DFT results

When Au3AgSn4 (P2/m) is calculated with PBE, the mean distance from the Ag site to its 8 nearest neighbours is 2.912 Å.

When Ag3 Au1 Sn4 (C2/m, #12) is calculated with PBE, the mean distance from the Ag site to its 8 nearest neighbours is 2.904 Å.

When AgMgHBr2 (P2/m) is calculated with PBEsol, the mean distance from the Ag site to its 8 nearest neighbours is 3.184 Å.

We ran LDA on AgInSn (Cm) and found that its mean distance from the Ag site to its 8 nearest neighbours is 2.832 Å.